Calculations on As₃BiGa₄ (Pmm2) (biaxially strained by +1.5% in the (001) plane, cell otherwise fixed) with DFT-r2SCAN yield a calculated electronic band gap of 0.0 eV.